First-principles data

Task: estimate the DFT (PBEsol) result for the Ga_i^0 defect in Y3In2Al2GaN8 in Cm, No. 8 (32-atom host supercell).
Answer: largest host-atom relaxation distance 1.395 Å

Q: What does PBE+D3(BJ) give for AlGa3Te2Se2 in P3m1, No. 156?
A: The direction-averaged hole mass mh (harmonic mean) is 0.185 m0, the Voigt–Reuss–Hill shear modulus is 17.70 GPa, the modulus of elasticity (Hill average) is 44.10 GPa, the largest normal-mode wavenumber at the simulation cell's Brillouin-zone center is 385.6 cm⁻¹ and the E_mix (ref. Ga2TeSe and Al2TeSe, both P-6m2) is -15.07 meV/atom.